DFT results

When one Xe atom in a-SiO2 (passing through a ring of 9 Si and 9 O at one periodic cell's bottleneck, centred 2.21 Å from the nearest atom of the undisturbed structure, closest contact 2.81 Å between Xe of the gas and O of the glass) is calculated with rev-vdW-DF2 on r2SCAN+rVV10 geometries (remark: not checked against measurements; a learned potential made the glass), the activation energy for permeation, from the gas phase to the top of the easiest path through the glass is 2.47 eV and the diffusion activation energy ED (maximum along the most favourable pathway through the glass, measured from the most stable site) is 2.90 eV.

When one N2 molecule in a-C:H with a hydrogen content of 36 at.% (simulation cell C96H54) (at the diffusion bottleneck of one model cell, within a ring of 21 carbon atoms, centred 1.34 Å from the nearest atom of the undistorted glass, with a closest contact of 2.03 Å between N and H) is calculated with r2SCAN+rVV10 (remark: not checked against measurements; the glass is a bond-switching model; for the intact gas, which may also react with the glass), the activation energy for permeation, from the gas phase to the top of the easiest path through the glass is 1.38 eV, the diffusion activation energy ED (maximum along the most favourable pathway through the glass, measured from the most stable site) is 1.73 eV and the ΔZPE (permeation barrier) is 0.05 eV.

We ran PBE0-D3(BJ) on r2SCAN+rVV10 geometries on one Kr atom in amorphous silicon oxycarbide with 9% C and no H (modelled as Si42C10O64) (at one cell's bottleneck, in a ring of 9 Si and 9 O atoms, centred 2.46 Å from the nearest atom of the undisturbed glass, closest contact Kr to O 2.66 Å) (remark: not checked against measurements; the glass is a bond-switching model) and found that its activation energy for permeation, from the gas phase to the top of the easiest path through the glass is 0.82 eV and its diffusion activation energy ED (maximum along the most favourable pathway through the glass, measured from the most stable site) is 1.16 eV.

When one Ar atom in organosilicate glass (SiCOH) with two methyl groups to three Si (modelled as Si27C18O45H54) (at one cell's bottleneck, centred 1.71 Å from the nearest atom of the undisturbed glass, closest contact Ar to H 2.58 Å) is calculated with PBE0-D3(BJ) on r2SCAN+rVV10 geometries (remark: not checked against measurements; the glass is a bond-switching model), the activation energy for permeation, from the gas phase to the top of the easiest path through the glass is -0.02 eV and the diffusion activation energy ED (maximum along the most favourable pathway through the glass, measured from the most stable site) is 0.16 eV.

When one NH3 molecule in amorphous hydrogenated silicon nitride (SiN:H) with 20 atomic percent hydrogen (simulation cell Si44N62H26) (in the ring of 7 Si and 7 N atoms forming one cell's bottleneck, centred 1.45 Å from the nearest atom of the undisturbed network, closest approach 1.67 Å (H to H)) is calculated with r2SCAN on r2SCAN+rVV10 geometries (remark: not checked against measurements; the glass is a bond-switching model; bonds of the glass change; for the intact gas, which may also react with the glass; a lower path may be missing), the activation energy for permeation, from the gas phase to the top of the easiest path through the glass is 2.88 eV.

When one triplet O2 molecule in hydrogenated a-SiCN containing 21 atom % H (Si46N32C26H28 supercell) (migration bottleneck in a single cell, within a ring of 11 Si, 7 C and 4 N, nearest atom of the unperturbed glass 1.83 Å from the center, O–H the shortest contact at 1.95 Å) is calculated with r2SCAN+rVV10 (remark: not checked against measurements; the glass is a bond-switching model; the search can miss sites where the gas takes an electron or reacts; for the intact gas, which may also react with the glass), the activation energy for permeation, from the gas phase to the top of the easiest path through the glass is 0.35 eV, the diffusion activation energy ED (maximum along the most favourable pathway through the glass, measured from the most stable site) is 0.64 eV and the ΔZPE (permeation barrier) is 0.04 eV.

We ran PBE0-D3(BJ) on r2SCAN+rVV10 geometries on one H2O molecule in hydrogenated a-SiCN containing 39 atom % H (Si36N22C28H54 supercell) (at one supercell's bottleneck, with a closest H–N contact of 1.76 Å and its centre 1.24 Å from the nearest atom of the empty host) (remark: not checked against measurements; the glass is a bond-switching model; for the intact gas, which may also react with the glass) and found that its activation energy for permeation, from the gas phase to the top of the easiest path through the glass is 0.82 eV and its diffusion activation energy ED (maximum along the most favourable pathway through the glass, measured from the most stable site) is 1.50 eV.

We ran PBE0-D3(BJ) on r2SCAN+rVV10 geometries on one CO molecule in amorphous SiOCN network in which 11% of the atoms are hydrogen (simulation cell Si40O40N18C10H14) (at one cell's bottleneck, in a ring of 9 Si, 2 C, 4 N and 3 O atoms, centred 1.94 Å from the nearest atom of the undisturbed glass, closest contact C to H 2.32 Å) (remark: not checked against measurements; the glass is a bond-switching model; for the intact gas, which may also react with the glass) and found that its activation energy for permeation, from the gas phase to the top of the easiest path through the glass is 0.94 eV and its diffusion activation energy ED (maximum along the most favourable pathway through the glass, measured from the most stable site) is 1.34 eV.